a single Pt adatom at a close-packed step of Nb(110) | transition-state theory on PBEsol (remark: the same calculation in r2SCAN+rVV10 missed its lab check on barriers) | Γ_hop per path for step descent at 25 °C 3.2e-07 s⁻¹ | Γ_hop per path for step descent at 100 °C 0.0017 s⁻¹ | Γ_hop per path for step descent at 250 °C 31 s⁻¹ | Γ_hop per path for step descent at 400 °C 7000 s⁻¹
isolated Mn adatom at a close-packed step edge of Au(100) | transition-state theory on RPBE with r²SCAN+rVV10's prefactor (remark: the same calculation in r2SCAN+rVV10 missed its lab check on barriers) | Γ_hop per path for step descent at 25 °C 0.017 s⁻¹ | Γ_hop per path for step descent at 100 °C 13 s⁻¹ | Γ_hop per path for step descent at 250 °C 27000 s⁻¹ | Γ_hop per path for step descent at 400 °C 1.8e+06 s⁻¹
single Cu adatom at a type-A step edge (square microfacet) of Os(0001) | transition-state theory on PBEsol with r²SCAN+rVV10's prefactor (remark: the same calculation in r2SCAN+rVV10 missed its lab check on barriers) | Γ_hop per path for step descent at 25 °C 3e+07 s⁻¹ | Γ_hop per path for step descent at 100 °C 2.9e+08 s⁻¹ | Γ_hop per path for step descent at 250 °C 3.8e+09 s⁻¹ | Γ_hop per path for step descent at 400 °C 1.6e+10 s⁻¹
Pt/Co(0001) (single adatom, B step, triangular microfacet) | transition-state theory on r²SCAN+rVV10 with RPBE's prefactor (remark: this method missed its lab check on barriers; the adatom is metastable, as it's lower once it enters or rearranges the surface) | Γ_hop per path for step descent at 25 °C 0.30 s⁻¹ | Γ_hop per path for step descent at 100 °C 110 s⁻¹ | Γ_hop per path for step descent at 250 °C 83000 s⁻¹ | Γ_hop per path for step descent at 400 °C 3.4e+06 s⁻¹
Al/Pd(111) (single adatom, B step, triangular microfacet) | transition-state theory on RPBE with PBEsol's prefactor (remark: the same calculation in r2SCAN+rVV10 missed its lab check on barriers; the adatom is metastable, as it's lower once it enters or rearranges the surface; the slab's magnetism may be an artefact) | Γ_hop per path for step descent at 25 °C 2000 s⁻¹ | Γ_hop per path for step descent at 100 °C 150000 s⁻¹ | Γ_hop per path for step descent at 250 °C 2.1e+07 s⁻¹ | Γ_hop per path for step descent at 400 °C 3.3e+08 s⁻¹
isolated Ru adatom at the B step of Ru(0001) (triangular microfacet) whose edge row has Ta in every third site | transition-state theory on r²SCAN+rVV10 with PBEsol's prefactor (remark: this method missed its lab check on barriers; the program warned about an electronic state; the slab's magnetism may be an artefact; the added element's arrangement is assumed) | Γ_hop per path for step descent at 25 °C 0.00054 s⁻¹ | Γ_hop per path for step descent at 100 °C 0.79 s⁻¹ | Γ_hop per path for step descent at 250 °C 3200 s⁻¹ | Γ_hop per path for step descent at 400 °C 320000 s⁻¹
a single Cr adatom at an A step (with a square microfacet) of Cu(111) | transition-state theory on PBEsol with r²SCAN+rVV10's prefactor (remark: the same calculation in r2SCAN+rVV10 missed its lab check on barriers) | Γ_hop per path for step descent at 25 °C 27 s⁻¹ | Γ_hop per path for step descent at 100 °C 4100 s⁻¹ | Γ_hop per path for step descent at 250 °C 1.2e+06 s⁻¹ | Γ_hop per path for step descent at 400 °C 2.9e+07 s⁻¹
isolated Nb adatom at a close-packed step edge of V(110) | transition-state theory on PBEsol (remark: the same calculation in r2SCAN+rVV10 missed its lab check on barriers) | Γ_hop per path for step descent at 25 °C 1.5e-11 s⁻¹ | Γ_hop per path for step descent at 100 °C 6.8e-07 s⁻¹ | Γ_hop per path for step descent at 250 °C 0.14 s⁻¹ | Γ_hop per path for step descent at 400 °C 130 s⁻¹
single Mn adatom at a type-A step edge (square microfacet) of Ag(111) | transition-state theory on PBEsol with r²SCAN+rVV10's prefactor (remark: the same calculation in r2SCAN+rVV10 missed its lab check on barriers; the adatom is metastable, as it's lower once it enters or rearranges the surface) | Γ_hop per path for step descent at 25 °C 8700 s⁻¹ | Γ_hop per path for step descent at 100 °C 420000 s⁻¹ | Γ_hop per path for step descent at 250 °C 3.4e+07 s⁻¹ | Γ_hop per path for step descent at 400 °C 3.9e+08 s⁻¹
isolated Zr adatom at a close-packed step edge of W(110) | transition-state theory on PBEsol with r²SCAN+rVV10's prefactor (remark: the same calculation in r2SCAN+rVV10 missed its lab check on barriers) | Γ_hop per path for step descent at 25 °C 1.2e-17 s⁻¹ | Γ_hop per path for step descent at 100 °C 9.9e-12 s⁻¹ | Γ_hop per path for step descent at 250 °C 5.4e-05 s⁻¹ | Γ_hop per path for step descent at 400 °C 0.29 s⁻¹
a single Cr adatom at an A step (with a square microfacet) of Ir(111) | transition-state theory on r²SCAN+rVV10 (remark: this method missed its lab check on barriers) | Γ_hop per path for step descent at 25 °C 2.5e+06 s⁻¹ | Γ_hop per path for step descent at 100 °C 4.1e+07 s⁻¹ | Γ_hop per path for step descent at 250 °C 9.9e+08 s⁻¹ | Γ_hop per path for step descent at 400 °C 5.8e+09 s⁻¹
single Zr adatom at a type-A step edge (square microfacet) of Pt(111) | transition-state theory on RPBE with PBEsol's prefactor (remark: the same calculation in r2SCAN+rVV10 missed its lab check on barriers; the adatom is metastable, as it's lower once it enters or rearranges the surface) | Γ_hop per path for step descent at 25 °C 0.0012 s⁻¹ | Γ_hop per path for step descent at 100 °C 1.4 s⁻¹ | Γ_hop per path for step descent at 250 °C 4600 s⁻¹ | Γ_hop per path for step descent at 400 °C 400000 s⁻¹